DFT results

reaction Rh(hfac)(CO)2* → Rh(CO)2* + hfac* on Rh(111) precovered with 7.6 H per nm², 1.57 nm² cell, hfac: hexafluoroacetylacetonate
functional: rev-vdW-DF2
remark: this method missed its lab check on clean surfaces' barriers; the barrier may be too high, as the path starts above the reactants' lowest state
activation energy from the adsorbed reactant: 0.90 eV
transition-state level on the energy profile, with the gas-phase reactant as zero: -2.16 eV
ΔE$_{a}$,app (covered − clean), with gas-phase reference states: 0.35 eV

the reaction Si2H6* → 2 SiH3* on Ru(10-15) precovered with 2.4 Me-amd per nm², 1.69 nm² cell, Me-amd: N,N'-dimethylacetamidinate
functional: rev-vdW-DF2
remark: this method missed its lab check on clean surfaces' barriers; an adsorbate has partly split; an adsorbed state may be short-lived; it may split as it lands; the barrier may be far too high, as the path may not begin at the reactant's lowest pose; only an estimate, as no saddle converged
activation energy from the adsorbed reactant: 0.56 eV